1. BiMoO4 (space group Cmcm): HSE06 with spin-orbit coupling topological band gap by HSE06 0.00 eV